[DD-RSH-CAM] O (P41212, no. 92): highest spin magnetic moment among all atomic sites = 0.721 μB